DFT results

Calculations on AlCuPd2 (I4/mmm, no. 139) with LDA (VWN) yield a near-Fermi-level density of states (DOS, window half-width ≈ 0.4 eV) of 0.254 states/eV per atom.
With r2SCAN+SOC, we obtain for a neutral yttrium monovacancy (VY) in Bi2RhY (P4/nmm, no. 129) (supercell size: 32 atoms, reference: pure elements) (remark: doubtful: it includes the strain energy of another functional's geometry) a defect formation enthalpy ΔHf of 2.82 eV.
With PET-OMat-S (machine-learned potential), we obtain for copper at the platinum position (CuPt) in orthorhombic PtSi (1/16 substitution) a substitutional energy of 1.51 eV.
With HSE06, we obtain for Cd2Sn4SeS5 (Amm2) a near-Fermi-level density of states (DOS, window half-width ≈ 0.4 eV) of 0.041 states/eV per atom.